Simulation summary

Rb2Ca6Si4O15 (P2/c) by r2SCAN → calculated E_gap 5.7 eV
PdTe (R-3m) by r2SCAN+rVV10 → modulus of rigidity 17 GPa, Young's modulus 46 GPa
CsCl-type MgPd (Pm-3m), (110) surface plane, slab: large by BEEF-vdW, on RPBE's structures → C adsorption energy (BEEF-vdW) 3.50 eV, O adsorption energy (BEEF-vdW) -0.35 eV, carbon adsorption energy minus oxygen adsorption energy with the BEEF-vdW functional 3.856 eV
V4Zn5 (I4/mmm), (100) surface plane by r2SCAN → work function 3.6 eV